Simulation summary

ferroelectric Pca2_1 Hf<sub>0.5</sub>Zr<sub>0.5</sub>O<sub>2</sub>(001) film sandwiched between Mo(110) electrodes under short-circuit conditions, 8 cation planes thick, ordered alloy, bcc Mo strained to fit the film, abrupt single-domain model, polarization relative to cubic fluorite, Ti replacing the metal in the top electrode's first plane, P pointing away from the top interface by RPBE on r²SCAN+rVV10 geometries (remark: not checked against measurements) => out-of-plane E-field in the film (negative if depolarizing) 3.0 MV/cm
a shorted capacitor of tetragonal (P4mm) PbZr0.5Ti0.5O3 (001) between Pd(001) electrodes, 17 cation planes thick, ending in (Zr,Ti)O2, ordered alloy, fcc Pd strained to fit the film, abrupt single-domain model by TASK on r²SCAN+rVV10 geometries (remark: not checked against measurements; sensitive to spin) => out-of-plane E-field in the film (negative if depolarizing) -4.1 MV/cm
MFM capacitor at 0 V (ferroelectric: Pca21 Hf<sub>0.5</sub>Zr<sub>0.5</sub>O<sub>2</sub> (111), both electrodes: Rh (111)), 6 cation planes thick, ordered alloy, fcc Rh strained to fit the film, abrupt single-domain model, polarization counted from cubic fluorite, with 1 O removed for each outermost cation at its top interface, polarized toward the top interface by TASK on r²SCAN+rVV10 geometries (remark: not checked against measurements) => out-of-plane E-field in the film (negative if depolarizing) -4.6 MV/cm
wurtzite Al<sub>0.67</sub>Sc<sub>0.33</sub>N(0001) film sandwiched between two Pd(001) electrodes under short-circuit boundary conditions, MFM stack with abrupt interfaces, single-domain FE of 8 cation layers, lower-fraction cation in ordered zigzag chains, FCC palladium strained to the FE lattice by PBEsol on r²SCAN+rVV10 geometries (remark: not checked against measurements; the electrode is strained by up to 6.7%; an electrode reconstructed) => out-of-plane E-field in the film (negative if depolarizing) -2.9 MV/cm